Simulation summary

r2SCAN on r2SCAN+rVV10 geometries gives a free-standing (110) film of 10 cation layers cut from rock salt (Fm-3m) GaN (2×2 cell, with 3 H2O taken up on each face per 50 Å² cell) (remark: the same calculation in r2SCAN+rVV10 missed its lab check; the film's outer layers changed phase; the bare film is only metastable) an energy change from the bare film (per H2O taken up, negative if favorable) of -3.687 eV.